{"compound": "gamma2-Al8Mn5", "space_group": "R3m, No. 160", "method": "r²SCAN", "largest site-resolved magnetic moment [μB]": 3.19, "saturation magnetic polarisation Js [T]": 0.00, "magnitude of the spin polarisation of the Fermi-level density of states [%]": 0.00, "energy of the lowest non-ferromagnetic order relative to the ferromagnetic state [meV per magnetic atom]": -29.8}